First-principles data

Task: estimate the r2SCAN result for Ca impurity at the coincidence-matched Cu(111)/Ta(110) (bcc) heterointerface (most stable site, one solute atom per 0.78 nm², matched at 14:10 surface cells, rotated by 10.2°, Ta strained by 3.1% and -2.7%) (remark: an idealized interface, with no sites tried inside the Ta).
Answer: minimum Ca-Cu distance from the solute 2.65 Å, Bader charge of the Ca solute 1.22 e and calcium solute atomic volume from Voronoi analysis 14.2 Å3